Simulation summary

[hybrid DFT (HSE06)] scheelite-type ZrSiO₄, under biaxial strain of +1.5% in the (110) plane, other dimensions fixed: calculated bandgap energy = 5.90 eV [expt.: unstrained ZrSiO4 (amorphous): band gap 6.0 eV]
[hybrid DFT (HSE06)] CdLi₂SiS₂Se₂ (Cc), +0.75% equibiaxial strain in (001): calculated bandgap energy = 2.99 eV
[hybrid DFT (HSE06)] chi-Co₃W, -2.4% equibiaxial strain in (0001): calculated bandgap energy = 0.00 eV
[HISS] intermetallic CoIn₂ (Fddd), +0.75% strain applied along the [001] axis: calculated bandgap energy = 0.00 eV
[DFT (PBEsol)] intermetallic Ti₃TaCo₄ (R3̄m): calculated bandgap energy = 0.00 eV
[hybrid DFT (HSE06)] Pb₂Cd₂SnSe₅ (lead cadmium tin selenide) (C2/m): calculated bandgap energy = 0.68 eV
[hybrid DFT (HSE06)] ZrHf₂SiC₄ (P3m1), P3m1-ordered, unlike-pair fraction 10%: calculated bandgap energy = 1.75 eV
[hybrid DFT (HSE06)] ordered Hf₀.₂₅Zr₀.₇₅Si₂ (Pm): calculated bandgap energy = 0.00 eV